According to transition-state theory on r2SCAN+rVV10, the reaction Ge2H6(g) + H* → GeH3* + GeH4(g) (exchange with a surface group; the molecule's Ge atom gives one of its own H atoms to the leaving group, and takes the surface's) at a surface Si atom on biaxially strained H-covered Si(001)-(2×1), ε = −1.5% (2.29 nm² simulation cell) (remark: not checked against measurements) has a log10(rate/s⁻¹) per free site from the gas at 1 Torr, 400 °C of -8.4, a log10(rate/s⁻¹) per free site from the gas at 1 Torr, 600 °C of -5.8, a log10(rate/s⁻¹) per free site from the gas at 1 Torr, 800 °C of -4.1, a log10(rate/s⁻¹) per free site from the gas at 1 Torr, 1000 °C of -2.9, a base-10 logarithm of the rate constant (s⁻¹) at 400 °C, with the adsorbed state as the initial state of 0.6 and a base-10 logarithm of the rate constant (s⁻¹) at 600 °C, with the adsorbed state as the initial state of 3.6.
At the transition-state theory on rev-vdW-DF2//r2SCAN+rVV10 level, the reaction O-MoOCl3* + H2O → O-MoOCl2(OH)* + HCl (co-reactant's ligand exchange; following O-H* + MoOCl4 → O-MoOCl3* + HCl; the grafted Mo is bonded to one O of the surface) on hydroxylated α-cristobalite SiO2(101) with 4.9 single silanols per nm² (1.63 nm² simulation cell) (remark: r2SCAN+rVV10 missed its lab check on barriers; the products lie above the transition state) shows a log10(rate/s⁻¹) per free site from the gas at 1 Torr, 300 °C of 4.6, a log10(rate/s⁻¹) per free site from the gas at 1 Torr, 400 °C of 4.1, a base-10 logarithm of the rate constant (s⁻¹) at 100 °C, with the adsorbed state as the initial state of 7.3, a base-10 logarithm of the rate constant (s⁻¹) at 200 °C, with the adsorbed state as the initial state of 8.3, a base-10 logarithm of the rate constant (s⁻¹) at 300 °C, with the adsorbed state as the initial state of 8.9 and a base-10 logarithm of the rate constant (s⁻¹) at 400 °C, with the adsorbed state as the initial state of 9.4.
According to transition-state theory on HSE06-D3(BJ)//r2SCAN+rVV10 with a ωB97M-V cluster correction, the reaction GeH4(g) → GeH3* + H* (dissociative adsorption) at two bonded surface atoms (bare Ge and bare Ge) on otherwise H-covered Si(110) (1.25 nm² cell) (remark: r2SCAN+rVV10 missed its lab check on barriers) has a log10(rate/s⁻¹) per free site from the gas at 1 Torr, 400 °C of -1.3, a log10(rate/s⁻¹) per free site from the gas at 1 Torr, 600 °C of -0.2, a log10(rate/s⁻¹) per free site from the gas at 1 Torr, 800 °C of 0.5, a log10(rate/s⁻¹) per free site from the gas at 1 Torr, 1000 °C of 1.0, a base-10 logarithm of the rate constant (s⁻¹) at 400 °C, with the adsorbed state as the initial state of 5.5 and a base-10 logarithm of the rate constant (s⁻¹) at 600 °C, with the adsorbed state as the initial state of 7.0.